Calculated properties

| Compound | Method | Remark | Ionisation constant pKa at 25 °C |
|---|---|---|---|
| dissociation of [As(OH)2(H2O)]⁺ into [As(OH)3] and H⁺ in aqueous solution | ωB97M-V/SMD//B3LYP-D4 with 12 explicit outer waters plus a DLPNO-CCSD(T) correction found without them | the same calculation in ωB97M-V/SMD missed its lab check; the method's mean absolute error on like measurements is 1.9 log units; a structure keeps a stray imaginary mode | -2.1 |